Task: estimate the r2SCAN+rVV10 result for a substrate-free ZrO2 film 6 cation layers thick, cut parallel to the (100) plane of the non-polar Pbcn crystal (planes indexed in a 5.0 × 5.6 × 5.2 Å lattice, strained by +1.5% along both in-plane axes, bare surfaces) (remark: not checked against measurements; the Pbcn crystal isn't quite a minimum).
Answer: average bond length d_avg in cation layer 1 from the surface (mean of both sides of the slab) 2.027 angstrom, average bond length d_avg in cation layer 2 from the surface (mean of both sides of the slab) 2.101 angstrom and average bond length d_avg in cation layer 3 from the surface (mean of both sides of the slab) 2.100 angstrom